Computed values

Compound, Symmetry, System, Method, Remark, Result, measured
Pd-Cu compound Pd₄Cu₅, #139, -, DFT-PBEsol, -, cell length a 7.998 Å; cell length c 3.635 Å; mass per unit volume 10.62 g/cm^3; ⟨dNN⟩ 2.592 Å, -
Hf-Zr-Ga compound HfZrGa₂, #5, -, DFT-r2SCAN, -, minimum first-shell distance around Hf 2.789 Å; largest Hf–ligand distance in the first coordination shell 2.980 Å, -
C6H9N3Se2, P21, -, SCAN0, -, calculated lowest direct bandgap 2.948 eV, -
SrCaIrGaO₆, #8, -2% uniaxial strain along [001], SevenNet-l3i5 (machine-learned potential), -, average volume per atom 12.0 Å³/atom, -
Gd₂PtAl₄Si₂ (gadolinium platinum aluminum silicide), #139, -, MS-B86bl, -, "near-Fermi-level density of states (DOS, window half-width ≈ 0.2 eV) 0.368 states/eV per atom; DOS spin polarization near EF -9.05 %; maximum local spin moment 6.897 μ_B", -
FeCu₄S₅ (iron copper sulfide), #82, -, MACE-MPA-0 (machine-learned potential), -, incompressibility 74 GPa, -
Mg₃PN₃, #194, on the lattice of Mg3BN3, DFT-PBEsol, -, "single-crystal elastic constant C44 86.30 GPa; polycrystalline Poisson's ratio ν (Hill average) 0.345; speed of sound (longitudinal, polycrystalline) 7.979 km s⁻¹; shear sound speed (polycrystalline) 3.879 km s⁻¹; Debye temperature from elastic constants 560.8 K", -
W2ZrS5Te, P3m1, -, vdW-DF2, doubtful: it includes the strain energy of another functional's geometry, formation energy per atom -0.79 eV per atom, -
BaVO₂H, #123, -, DFT-HSE06, -, mass per unit volume 5.924 g/cm^3; ⟨dNN⟩ 2.135 Å; cell length a 3.988 Å; cell length c 3.900 Å; ⟨d⟩ from the Ba site to its 12 NNs 2.799 Å, -
D022 niobium trialuminide, -, -2% biaxial strain in the (110) plane, LDA (VWN), -, calculated energy band gap 0.00 eV, "unstrained NbAl3 (phase not stated): band gap = 0 eV (metallic, no gap)"
ZnSnGeO₅, #15, -, LAK, -, calculated energy band gap 2.77 eV, -
Li₂TeCl₆, #162, -, DSH, -, calculated lowest direct bandgap 4.509 eV, -